| formula | symmetry | case | functional | remark | surface formation energy [J m⁻²] |
|---|---|---|---|---|---|
| Ca2Ir2Zn | Immm | (001) surface | r²SCAN | - | 0.89 |
| rhombohedral Ba$_{2}$AgO$_{2}$Cl | R$\bar{3}$m | (0001) slab | r²SCAN | - | 0.49 |
| rhombohedral Ba$_{2}$CuO$_{2}$Cl | R$\bar{3}$m | (10$\bar{1}$7) slab | r2SCAN+rVV10 | - | 0.58 |
| L21 Cu$_{2}$HfAl | - | (221) slab | r2SCAN+rVV10 | - | 2.27 |
| cubic LiIrIn$_{2}$ | Fm$\bar{3}$m | (111) slab, alternate slab termination | r²SCAN | - | 0.92 |
| RuB2 | Pmmn | (110) surface | r2SCAN+rVV10 | - | 2.51 |
| OsB2 | P63/mmc | (21-30) surface | r2SCAN+rVV10 | - | 2.93 |
| cubic Zn$_{16}$AsS$_{15}$ | I$\bar{4}$3m | (110) slab | r²SCAN | - | 0.53 |
| cubic Zn$_{16}$S$_{15}$F | I$\bar{4}$3m | (110) slab, alternate slab termination | r²SCAN | - | 0.50 |
| Y3Os8B6 | Fmmm | (011) surface | r2SCAN+rVV10 | - | 2.72 |
| hexagonal tantalum diboride | - | (10$\bar{1}$1) slab | r2SCAN+rVV10 | - | 1.83 |
| cubic Zn$_{16}$PoS$_{15}$ | I$\bar{4}$3m | (321) slab | r²SCAN | - | 0.73 |
| cubic TiSi$_{31}$ | I$\bar{4}$3m | (310) slab | r²SCAN | may be polar | 1.53 |
| tetragonal LiSn$_{3}$ | I4/mmm | (211) slab | r2SCAN+rVV10 | - | 0.50 |
| D022 titanium trialuminide | - | (112) slab | r2SCAN+rVV10 | - | 1.80 |
| SrAlSiH | P3m1 | (0001) surface | r2SCAN+rVV10 | may be polar | 0.93 |
| cubic ScAu$_{2}$Ga | Fm$\bar{3}$m | (110) slab | r²SCAN | - | 1.08 |
| tetragonal Zn$_{3}$Al | I4/mmm | (213) slab | r2SCAN+rVV10 | - | 0.94 |
| Zn16SeS15 | I-43m | (211) surface | r²SCAN | may be polar | 0.92 |
| hexagonal ScAuGe | P6$_{3}$mc | (10$\bar{1}$3) slab | r²SCAN | - | 1.30 |
| orthorhombic Zr$_{2}$Ir$_{2}$Cd | Immm | (101) slab | r²SCAN | - | 1.67 |
| Heusler ScAu$_{2}$In | - | (111) slab | PBEsol | - | 1.18 |
| tetragonal CeMg$_{2}$Ge$_{2}$ | P4/mmm | (001) slab | r²SCAN | - | 1.11 |
| orthorhombic Sc$_{2}$Au | Pnma | (201) slab | r²SCAN | - | 1.49 |
| ZrIn3 | I4/mmm | (001) surface | r2SCAN+rVV10 | - | 1.38 |
| rhombohedral Sr$_{2}$AgO$_{2}$Cl | R$\bar{3}$m | (10$\bar{1}$4) slab | r2SCAN+rVV10 | - | 0.67 |
| trigonal SrGaGeH | P3m1 | (11$\bar{2}$0) slab | r2SCAN+rVV10 | - | 0.99 |
| hexagonal rhenium diboride | P6$_{3}$/mmc | (21$\bar{3}$0) slab | r2SCAN+rVV10 | - | 4.12 |
| AlB2-type zirconium diboride | - | (10$\bar{1}$2) slab | r2SCAN+rVV10 | - | 3.82 |
| tetragonal AgMg$_{26}$O$_{27}$ | I4/mmm | (001) slab, alternate slab termination | r²SCAN | - | 1.06 |
| tetragonal CaIr$_{2}$Ge$_{2}$ | I4/mmm | (001) slab | r2SCAN+rVV10 | - | 1.25 |
| rhombohedral Ba$_{2}$AuO$_{2}$Br | R$\bar{3}$m | (0001) slab | r2SCAN+rVV10 | - | 0.57 |